Computed values

1. (001)Si/SiO₂ structure (model no. 2), O atom (bonded to 2 Si at 1.59 to 1.84 Å with an angle of 90°; 0.0 Å from the defect's centre; 2.6 Å into the amorphous SiO2 from the interface) at an O dangling bond (backed by one Si) (charge -1; 2.6 Å into the amorphous SiO2 from the interface) in a stack: HSE06 (remark: one small model of the interface) intrinsic-atomic-orbital (IAO) charge of O (ground state) -0.98 e